Computed values

compound & space group & system & method & remark & result \\
\hline
MgHfPd2 & P63/mmc & neutral Pd-on-Mg antisite, 32-atom cell & HSE06 & - & N(E) within ~0.4 eV of E$_{F}$ 0.444 states/eV per atom \\
Be2Ge2PSbAs2 & C2 & - & r2SCAN & - & average volume per atom 20.5 Å3/atom \\
Hf5Mn4Ga & P4/mmm & (110) surface, 6.7 Å film & BLYP & - & work function 3.54 eV \\
SnPtS$_{3}$Se & C2/m, No. 12 & neutral sulfur-on-selenium antisite, supercell of 48 atoms & evGW0@r²SCAN & - & calculated largest gap near E$_{F}$ 1.681 eV; calculated ε(lowest unoccupied) − ε(highest occupied) 1.681 eV \\
Nb$_{4}$GeSe$_{8}$ & F-43m, No. 216 & - & PET-OMat-S (machine-learned potential) & - & average volume per atom 22.9 Å3/atom \\
Zr3CoRh2Cu3Si6 & F222 & - & MACE-MPA-0 (machine-learned potential) & - & ΔH$_{f}$ -0.71 eV atom⁻¹ \\
Cu$_{2}$CdO$_{4}$ & I4$_{1}$/a, No. 88 & - & HISS+SOC & - & calculated largest gap near E$_{F}$ 2.482 eV; calculated ε(lowest unoccupied) − ε(highest occupied) 2.482 eV \\
modified-fluorite ruthenium dioxide & - & gold substituting for ruthenium, 1 in every 16 substituted & r2SCAN & - & N(E) within ~0.4 eV of E$_{F}$ 0.480 states/eV per atom \\
Ag$_{2}$Ge$_{4}$As$_{5}$P & P1, No. 1 & - & SevenNet-0 (machine-learned potential) & - & bulk modulus B$_{0}$ 48 GPa \\
HgCdSTe & R3m, No. 160 & neutral cadmium-on-mercury antisite, relative to the pure elements, supercell of 28 atoms & N12 & - & ΔE$_{f}$ -0.76 eV \\
Pt$_{5}$Zn$_{2}$Al & Pbam, No. 55 & - & r2SCAN & - & lattice parameter a 5.416 Å; b 10.65 Å; lattice parameter c 4.022 Å \\
MoPd$_{2}$(0001) & R-3m, No. 166 & d$_{slab}$ = 20.2 Å & r²SCAN+rVV10 & - & surface energy per unit area 1.53 J/m^2 \\
Sr$_{2}$CoPtO$_{6}$(100) & I4/m, No. 87 & d$_{slab}$ = 10.5 Å & PBEsol & - & N(E) within ~0.2 eV of E$_{F}$ 0.516 states/eV per atom; spin polarization around the Fermi energy -33.71 %; maximum local spin moment 1.894 μB \\
VMn2Co & Fm-3m & (110) surface, 8.0 Å film & MACE-MPA-0 (machine-learned potential) & - & surface energy per unit area 2.26 J/m^2 \\
LaNi2Zn5 & Immm & (010) surface, 7.2 Å film & r2SCAN & - & average distance from each atom to its closest neighbor 2.473 Å; z$_{max}$ − z$_{min}$ of the slab's atomic positions 5.941 Å; smallest interatomic separation 2.378 Å \\
InGa$_{2}$As$_{2}$Sb(010) & Cm, No. 8 & d$_{slab}$ = 4.2 Å & PBEsol & - & ionisation energy 5.06 eV \\
ZrNbV4 & F-43m & - & r2SCAN & - & lattice parameter a 7.230 Å \\
VRu$_{2}$Zn & Fm-3m, No. 225 & neutral zinc vacancy, relative to the pure elements, supercell of 32 atoms & r²SCAN+SOC & - & ΔE$_{f}$ 2.73 eV \\
MgYPd2 & P4/mmm & Ag substituting for Mg, 1 in 8 & HSE06 & - & N(E) within ~0.4 eV of E$_{F}$ 0.335 states/eV per atom \\
PdNiCu & I4mm & (110) surface, 7.5 Å film & PBEsol & - & surface energy per unit area 2.05 J/m^2 \\
In$_{2}$AlP$_{3}$ & Cm, No. 8 & - & PET-OMat-S+D3(BJ) (machine-learned potential) & - & ΔH$_{f}$ -0.31 eV atom⁻¹ \\
La$_{2}$AuGe & Fm-3m, No. 225 & - & r²SCAN+SOC & doubtful: it includes the strain energy of another functional's geometry & ΔH$_{f}$ -0.83 eV atom⁻¹ \\
Au$_{6}$Ag$_{2}$Ge(010) & Cmmm, No. 65 & d$_{slab}$ = 14.1 Å & PBEsol & - & N(E) within ~0.2 eV of E$_{F}$ 0.368 states/eV per atom \\
Cs3PtO4 & I4/mmm & - & PBEsol & - & average volume per atom 21.8 Å3/atom \\
PbSn$_{3}$S$_{4}$ & Pm, No. 6 & chlorine substituting for sulfur (site 3 of 4), 1 in every 16 substituted & LDA & - & ΔE$_{sub}$ -0.17 eV \\
NbPd$_{3}$Zn$_{2}$(110) & P4/mmm, No. 123 & d$_{slab}$ = 8.0 Å & PBEsol & - & surface energy per unit area 1.95 J/m^2 \\
MnFe$_{2}$Ga(010) & Immm, No. 71 & d$_{slab}$ = 4.0 Å & PBEsol & - & work function 4.47 eV \\
Mn$_{4}$Ir$_{7}$Ge$_{6}$ & Im-3m, No. 229 & rhenium substituting for manganese, 1 in every 8 substituted & r²SCAN+rVV10 & not the ground state; doubtful: it includes the strain energy of another functional's geometry & ΔE$_{sub}$ 2.26 eV \\
AuAg$_{5}$(110) & P4/mmm, No. 123 & d$_{slab}$ = 8.1 Å & PBEsol & - & surface energy per unit area 1.16 J/m^2 \\
potassium cyanamide & C2/m, No. 12 & barium substituting for potassium, 1 in every 14 substituted & r2SCAN & - & lattice parameter a 5.838 Å; b 5.756 Å; lattice parameter c 5.857 Å; average distance from the impurity site to the 10 nearest atoms 3.017 Å; relative change in mean atomic volume 3.802 % \\
CaCuO$_{2}$ & P4/mmm, No. 123 & magnesium substituting for copper, with 25% magnesium & PBEsol+D3(BJ) & - & N(E) within ~0.4 eV of E$_{F}$ 0.151 states/eV per atom \\
Hf$_{6}$C$_{3}$N$_{2}$O(100) & C2/m, No. 12 & d$_{slab}$ = 20.5 Å & r2SCAN & - & average distance from each atom to its closest neighbor 2.228 Å; z$_{max}$ − z$_{min}$ of the slab's atomic positions 18.43 Å; smallest interatomic separation 2.122 Å \\